Calculated properties

Task: estimate the scalar-relativistic r2SCAN result for an isolated neutral Na–Te atom pair (lowest-energy electronic solution found).
Answer: highest occupied orbital energy (0.7 Å apart) -4.40 eV, highest occupied orbital energy (0.8 Å apart) -5.17 eV, highest occupied orbital energy (0.9 Å apart) -5.06 eV, highest occupied orbital energy (1 Å apart) -5.05 eV, highest occupied orbital energy (1.1 Å apart) -5.02 eV and highest occupied orbital energy (1.2 Å apart) -4.96 eV